formula & space group & case & functional & remark & result \\
\hline
Ga3CaSr2Si3H3 & R3, No. 146 & - & GGA-PBEsol & doubtful & mean distance to the nearest neighbour 2.087 Å \\
Al6AsP2Sb3 & Cm & +1.6% uniaxial strain along [001], other dimensions held & GGA-PBE & - & mean distance to the nearest neighbour 2.498 Å; shortest distance from P to its first shell of neighbours 2.417 Å; longest distance from P to its first shell of neighbours 2.490 Å \\